1. [Fe(C6H15NO3)(H2O)5]³⁺ in aqueous solution, octahedral, sextet, ligand bound by 1 alcohol O, protonated at alcohol O ×2 and amine N; ligand, in any protonation state: triethanolamine: ωB97M-V/SMD//B3LYP-D4 with no outer waters intrinsic atomic orbital charge on Fe 1.88 e, intrinsic atomic orbital charge on the triethanolamine ligand 0.68 e, mean intrinsic atomic orbital charge per water ligand 0.09 e, intrinsic atomic orbital charge on the most positive H 0.445 e, spin population on Fe 4.28